| crystal | case | theory | remark | result |
|---|---|---|---|---|
| V_O containing one H in a-SnO$_2$ | charge 0, with H bonded to Sn at 1.80 Å, Sn at 1.94 Å, and 2.49 Å from the nearest O | r2SCAN | a learned potential made the glass | Bader charge of H -0.40 e |
| single H atom inserted into amorphous Ta$_{50}$C$_{25}$N$_{25}$ | in one cell, at the highest saddle of the easiest endless path, with nearby atoms Ta 1.74, Ta 1.75, N 1.89, Ta 2.06 Å away | r2SCAN | a learned potential made the glass | Bader charge of H -0.59 e; rough partial volume of H 3.1 Å³; largest displacement of a host atom (one of Ta) 0.09 Å |
| single H atom inserted into amorphous Ru$_{70}$Ta$_{30}$ | in one cell, at the highest saddle of the easiest endless path, with nearby atoms Ru 1.68, Ta 1.93, Ta 1.94 Å away | r2SCAN | a learned potential made the glass | Bader charge of H -0.42 e; rough partial volume of H 2.9 Å³; largest displacement of a host atom (one of Ta) 0.12 Å |